| formula | system | functional | remark | result |
|---|---|---|---|---|
| RhCl adsorbed on Rh(211) precovered with 5.6 CO per nm² | 1.07 nm² cell | rev-vdW-DF2 | - | shortest bond from adsorbate Rh to surface Rh 2.55 Å; shortest bond from adsorbate Cl to surface Rh 2.42 Å; Rh-Cl bond length within the adsorbate 2.35 Å |
| 8-layer stack of H-MoTe2 in AbA BcB CaC AbA BcB CaC AbA BcB stacking | anion positions in capital letters, lowest atomic plane first | HSE06 on r2SCAN+rVV10 geometries | not checked against measurements | share of the conduction band minimum on layer 3 from the bottom 23 %; share of the conduction band minimum on layer 4 from the bottom 8 %; share of the conduction band minimum on layer 5 from the bottom 2 %; share of the conduction band minimum on layer 6 from the bottom 0.00 %; share of the conduction band minimum on layer 7 from the bottom 0.00 %; share of the conduction band minimum on layer 8 from the bottom 0.00 % |
| hydroxylated (101) face of α-cristobalite SiO2 with 4.9 OH nm⁻² present as single silanols | loss peak (mostly the O-H stretch of weakly hydrogen-bonded OH bonded to Si) in the infrared difference spectrum (after less before, reacting groups only, field normal to the surface, 20 cm-1 line width) of the step O-H* + Ru(EtCp)(dmpd) → O-Ru(EtCp)* + Hdmpd (dmpd = 2,4-dimethylpentadienyl), in-plane cell area of 1.6 nm² | r2SCAN+rVV10 | not checked against measurements; the product may have lower forms | infrared intensity lost (per cell, as that of one line of the same height) 18 km/mol |
| the reaction cyclo[CH(SiCl3)CHCHCHCH]* → cyclo[CH(SiCl2)CHCHCHCH]* + Cl* on Ni/Si-terminated NiSi(111) | - | r2SCAN+rVV10//rev-vdW-DF2 | not checked against measurements | reaction energy (each species adsorbed separately) -1.24 eV |